Simulation summary

crystal; system; functional; remark; result
Cl-covered Si(001)-2×1; reaction SiCl2(g) + Cl* → SiCl3* (insertion in a surface bond) at a surface Si atom, 2.36 nm² cell; rev-vdW-DF2//r²SCAN+rVV10; not checked against measurements; "adsorption energy before reaction (negative if bound) -0.26 eV; reaction energy ΔE, separated reactants → product -1.31 eV"
α-cristobalite SiO2(101) with 4.9 single silanols per nm²; reaction O-H* + SiMe2(NMe2)2 → O-SiMe(NMe2)2* + CH4 (first ligand exchange), 1.63 nm² cell; HSE06-D3(BJ)//r²SCAN+rVV10; not checked against measurements; "adsorption energy before reaction (negative if bound) -0.99 eV; overall reaction energy, from separated reactants to separated products -1.96 eV; E(separated products, best site found) − E(separated reactants) -2.09 eV; E_rxn with the gaseous product still adsorbed, relative to the separated reactants -2.14 eV; desorption energy of the gaseous product 0.18 eV"
mono-Cl-terminated Ge(111), one Cl per top-layer Ge; "etch step (*Ge)2GeCl2 + HCl(g) → (*Ge)GeCl3 + *GeH (HCl breaking the Ge-Ge back bond; once the site has reacted with 1 HCl), 1.25 nm^2 surface supercell"; r²SCAN+rVV10; "not checked against measurements; includes the strain of a crowded layer"; "adsorption energy before reaction (negative if bound) -0.17 eV; ΔE (separated reactants → product, best site) 0.30 eV"
otherwise H-saturated Si(001)(2×1); reaction SiH4(g) → SiH3* + H* (dissociative adsorption) at the two atoms of one dimer (bare Ge and bare Ge), periodic surface cell, 2.36 nm²; ωB97M-V//r²SCAN+rVV10 with a CCSD(T) cluster correction; not checked against measurements; "adsorption energy before reaction (negative if bound) -0.30 eV; reaction energy ΔE, separated reactants → product -1.90 eV"
H-terminated Si(001)-(2×1) apart from the reaction site, with one C atom in the nearest equivalent top-layer site not bonded to the reaction site; reaction Ge2H6(g) → GeH3* + GeH3* (dissociative adsorption) at the two atoms of one dimer (bare Si and bare Si), periodic surface cell, 2.36 nm²; RPBE//r²SCAN+rVV10; not checked against measurements; "adsorption energy before reaction (negative if bound) 0.06 eV; ΔE_rxn from the separated reactants to the product, at the most favourable site found -1.88 eV"
OH-terminated α-Al2O3(0001) with a bridging-OH coverage of 15.3 per nm²; reaction O-H* + ZrCp(NMe2)3 → O-Zr(C5H5)(NMe2)2* + HNMe2 (first ligand exchange), periodic surface cell, 1.37 nm²; rev-vdW-DF2//r²SCAN+rVV10; not checked against measurements; "adsorption energy before reaction (negative if bound) -0.86 eV; overall reaction energy, from separated reactants to separated products -0.57 eV; E(separated products, best site found) − E(separated reactants) -1.09 eV; E_rxn with the gaseous product still adsorbed, relative to the separated reactants -0.13 eV"
amorphous HfO2 with 6.7 F per nm²; ligand transfer F* + SiHCl(CH3)2 → H* + SiFCl(CH3)2, which hands H to a top Hf atom (originally bonded to 5 F and 1 O), 1.19 nm² cell; r²SCAN+rVV10; "not checked against measurements; one patch of a glass that a learned potential made; the surface is metastable, as it has a lower form"; "adsorption energy before reaction (negative if bound) -1.02 eV; net reaction energy including product desorption, relative to the separated reactants 0.74 eV; energy change from the separated reactants to the products as adsorbed, desorption not included 0.29 eV; product desorption energy 0.44 eV"
hydroxylated m-ZrO2(001) (7.5 bridging OH nm⁻²); reaction O-H* + SiMe3(NMe2) → O-SiMe3* + HNMe2 (first ligand exchange), periodic surface cell, 1.07 nm²; HSE06-D3(BJ)//r²SCAN+rVV10; not checked against measurements; "adsorption energy before reaction (negative if bound) -1.06 eV; overall reaction energy, from separated reactants to separated products -1.18 eV; E_rxn with the gaseous product still adsorbed, relative to the separated reactants -1.64 eV; desorption energy of the gaseous product 0.46 eV"
bare InAs(110) facet; reaction MoO2Cl2 → MoO2Cl* + Cl* (dissociative adsorption), periodic surface cell, 1.57 nm²; rev-vdW-DF2//r²SCAN+rVV10; not checked against measurements; "adsorption energy before reaction (negative if bound) -1.16 eV; reaction energy ΔE, separated reactants → product -1.46 eV"
β-Si3N4(0001) (NH2: 6.0 nm⁻², NH: 6.0 nm⁻²); "etch step (*N)2(*NH)HfF + H2O(g) → (*N)2HfF(OH)···*NH2 (H2O adding across the Hf-N back bond (to *NH); Hf in place of the reacting Si atom; the site also has a dative bond to *NH), supercell cross-section 1.50 nm²"; rev-vdW-DF2//r²SCAN+rVV10; not checked against measurements; "reactant adsorption energy (negative if bound) -0.66 eV; ΔE (separated reactants → product) -0.93 eV"